near-interfacial V_O defect with one S atom added, a-HfO2 on a-Al2O3, 0.1 Å into the a-Al2O3 from interface 1
functional: hybrid DFT (HSE06)
remark: one site in one model; the passivant doesn't stay bonded at the defect; its depth differs with its charge
net spin moment of the cell at charge +6: 0.00 μB
nearest-neighbour distance of the S atom (S–O), q = +6: 1.490 Å
Q(S) from IAO analysis, charge state +6: 1.70 e

N dangling bond + H, backed by two Si, near the interface of Si3N4 on polar Al0.25Ga0.75N faces, 5.4 Å into amorphous Si3N4 from interface 1 (metal-polar Al0.25Ga0.75N(0001)/Si3N4)
functional: hybrid DFT (HSE06)
remark: one site in one model
net spin moment of the cell at charge 0: 0.00 μB

interstitial O near the interface of amorphous HfO2 on amorphous InGaZn4O7, 4.0 Å into the amorphous InGaZn4O7 from interface 2, bonded to 1 O at charge +2, bonded to 4 Zn at charge -2
functional: hybrid DFT (HSE06)
remark: one site in one model
net spin moment of the cell at charge 0: 0.00 μB
shortest bond length of the O atom, to O, charge state 0: 1.472 Å
Q(O) from IAO analysis, charge state 0: -0.75 e

missing Ge atom close to the HfO2/Ge(001) heterointerface, interface 1: upper (001) face of Ge next to HfO2, distance into Ge: 4.7 Å, site coordination: 4 Ge
functional: hybrid DFT (HSE06)
remark: one site in one model
net spin moment of the cell at charge -4: 0.00 μB
d_min(Ge–Ge) across the vacancy, q = -4: 2.97 Å

an In dangling bond (backed by two As and one O) near the interface of HfO2 on In-terminated InAs(001), 0.2 Å into the InAs from interface 1, the upper cation-terminated (001) face of InAs against HfO2
functional: hybrid DFT (HSE06)
remark: one site in one model
net spin moment of the cell at charge +1: 0.00 μB
nearest-neighbour distance of the In atom (In–O), q = +1: 2.113 Å
Q(In) from IAO analysis, charge state +1: 0.76 e

nitrogen on the silicon site near the SiO2/silicon(001) interface, site with 4 bonded Si neighbours, 2.9 Å into Si from interface 2
functional: hybrid DFT (HSE06)
remark: one site in one model
net spin moment of the cell at charge -1: 0.00 μB
nearest-neighbour distance of the N atom (N–Si), q = -1: 1.804 Å
Q(N) from IAO analysis, charge state -1: -0.98 e

C dangling bond (backed by three C, a C on a Si site of the top layer) with Sb in place of the C near the interface of SiO2 on the polar faces of 4H-SiC (model 4), at a depth of 1.1 Å in 4H-SiC, measured from interface 1 between its Si face (0001) and SiO2
functional: hybrid DFT (HSE06)
remark: one site in one model
net spin moment of the cell at charge +1: 1 μB
nearest-neighbour distance of the Sb atom (Sb–C), q = +1: 2.093 Å
Q(Sb) from IAO analysis, charge state +1: 1.24 e
highest Hirshfeld atomic spin density, on Sb, q = +1: 0.50 μB

O interstitial close to the Si(001)/Al2O3 interface, 7.7 Å into the Si from interface 2, the lower (001) face of Si against Al2O3, bonded to 2 Si at charge 0
functional: hybrid DFT (HSE06)
remark: one site in one model
net spin moment of the cell at charge 0: 0.00 μB
nearest-neighbour distance of the O atom (O–Si), q = 0: 1.611 Å
Q(O) from IAO analysis, charge state 0: -0.92 e

Ge dangling bond (backed by two Si and one Ge) with added OH near the interface of SiO2 on relaxed Si0.75Ge0.25(001), distance from interface 1 into the Si0.75Ge0.25: 0.9 Å
functional: hybrid DFT (HSE06)
remark: one site in one model; the passivant also bonds to other atoms; its rebonding leaves an atom further out short of a bond
net spin moment of the cell at charge +1: 1 μB
highest Hirshfeld atomic spin density, on Ge, q = +1: 0.52 μB

O vacancy with added NH near the a-SiO2/a-InGaZnO4 interface, 1.6 Å into the a-SiO2 from interface 1
functional: hybrid DFT (HSE06)
remark: one site in one model; the passivant doesn't stay bonded at the defect
net spin moment of the cell at charge +2: 0.00 μB

sulfur substituting for silicon with added hydrogen close to the interface between Si3N4 and Si(001), 3.3 Å deep in Si, measured from interface 1
functional: hybrid DFT (HSE06)
remark: one site in one model
net spin moment of the cell at charge +3: 0.00 μB

Ga on Si's site near the interface of pseudomorphic Si0.75Ge0.25 on Si(001), 2.1 Å deep in Si0.75Ge0.25, measured from interface 1, 4-fold coordinated by Si
functional: hybrid DFT (HSE06)
remark: one site in one model
net spin moment of the cell at charge -1: 0.00 μB
nearest-neighbour distance of the Ga atom (Ga–Si), q = -1: 2.383 Å
Q(Ga) from IAO analysis, charge state -1: -0.26 e